Q: What does SevenNet-l3i5 (machine-learned potential) give for Mg2LaTaO6 (space group R-3)?
A: The wavenumber of the lowest-lying optical phonon at the Brillouin zone centre (negative if imaginary) is 69.72 1/cm.

Task: estimate the BEEF-vdW result for Ba4CuAuSb2 (space group P4/mmm).
Answer: wavenumber of the lowest-lying optical phonon at the Brillouin zone centre (negative if imaginary) 38.56 1/cm

Task: estimate the DFT-PBEsol result for Nb4FeCu3 (space group P4/mmm).
Answer: wavenumber of the lowest-lying optical phonon at the Brillouin zone centre (negative if imaginary) 69.49 1/cm

Task: estimate the DFT-PBEsol result for CaCuBi (space group F-43m).
Answer: wavenumber of the lowest-lying optical phonon at the Brillouin zone centre (negative if imaginary) 128.2 1/cm

Q: What does PET-OMat-S (machine-learned potential) give for Mn3Ir13 (space group Amm2) (remark: not the ground state)?
A: The wavenumber of the lowest-lying optical phonon at the Brillouin zone centre (negative if imaginary) is 87.58 1/cm.

Q: What does DFT-r2SCAN give for α-Y2Si2O7 (space group P-1) (-1% uniaxial strain along [001])?
A: The wavenumber of the lowest-lying optical phonon at the Brillouin zone centre (negative if imaginary) is 55.45 1/cm, the relative permittivity εr (electronic contribution, averaged over directions) is 3.291 and the n_avg (long-wavelength limit, mean over directions) is 1.814.
When unstrained Y2Si2O7 (phase not stated) is measured, the refractive index is 1.731 (at 589 nm, least principal value).

Q: What does DFT (LDA) give for LiNi2 (space group Fd-3m)?
A: The wavenumber of the lowest-lying optical phonon at the Brillouin zone centre (negative if imaginary) is 101.3 1/cm.

Task: estimate the PET-OMAD-S (machine-learned potential) result for Pt2CuZn (space group Pmmm).
Answer: wavenumber of the lowest-lying optical phonon at the Brillouin zone centre (negative if imaginary) 84.19 1/cm

Task: estimate the MACE-MPA-0 (machine-learned potential) result for Ag2CaSiSSe3 (space group Cm).
Answer: wavenumber of the lowest-lying optical phonon at the Brillouin zone centre (negative if imaginary) 29.45 1/cm

Task: estimate the DFT-PBEsol result for Sc6UO12 (space group R-3).
Answer: wavenumber of the lowest-lying optical phonon at the Brillouin zone centre (negative if imaginary) 133.0 1/cm

Q: What does MACE-MPA-0 (machine-learned potential) give for In6C3N2 (space group R-3m)?
A: The wavenumber of the lowest-lying optical phonon at the Brillouin zone centre (negative if imaginary) is 39.64 1/cm.

Task: estimate the EAM (force field) result for Co3Ni2Cu2 (space group R3m).
Answer: wavenumber of the lowest-lying optical phonon at the Brillouin zone centre (negative if imaginary) 54.95 1/cm

Q: What does DFT-r2SCAN give for BaMg2Si2O7 (space group C2/c)?
A: The wavenumber of the lowest-lying optical phonon at the Brillouin zone centre (negative if imaginary) is 53.45 1/cm, the relative permittivity εr (electronic contribution, averaged over directions) is 2.743 and the n_avg (long-wavelength limit, mean over directions) is 1.656.

Task: estimate the MACE-MPA-0 (machine-learned potential) result for Ni8N (space group Fm-3m).
Answer: wavenumber of the lowest-lying optical phonon at the Brillouin zone centre (negative if imaginary) 111.0 1/cm

Task: estimate the DFT-r2SCAN result for RbSbTe2 (space group R3m).
Answer: wavenumber of the lowest-lying optical phonon at the Brillouin zone centre (negative if imaginary) 51.32 1/cm

Task: estimate the SevenNet-l3i5+D3(BJ) (machine-learned potential) result for Rb5RhSeO2 (space group P4/mmm).
Answer: wavenumber of the lowest-lying optical phonon at the Brillouin zone centre (negative if imaginary) 10.71 1/cm